[PET-MAD-S 1.6 (machine-learned potential)] Ag7P (Fm-3m): formation enthalpy = 0.1 eV atom⁻¹